Simulation summary

Zr3NbAl2C2 (space group No. 156) | MS2 | DOS near EF (about ±0.2 eV) 0.363 states/eV per atom
CuPbS3 (space group No. 11), in the CuGeS3 lattice | MS0 (remark: doubtful: a control may not isolate what it is meant to, or may not be quite as described) | DOS near EF (about ±0.2 eV) 0.274 states/eV per atom